crystal; case; functional; remark; mean I-Ge ICOHP (added I bonded to 1 Ge) [eV]; mean I-Ge bond order ICOBI (added I bonded to 1 Ge)
germanium (100) surface, initially bare with p(2×2) buckled dimers, with 1.6 × 10¹⁴ I atoms/cm² adsorbed; 1.28 nm² cell; r²SCAN+rVV10; from a provisional projection; -4.96; 0.93